Simulation summary

cubic La2O3 in Ia-3, Ta substituting for La (site 1 of 2), 1 in 16; r2SCAN+rVV10; net spin magnetisation per cell 1.926 Bohr magnetons; largest atomic spin magnetic moment 0.039 Bohr magnetons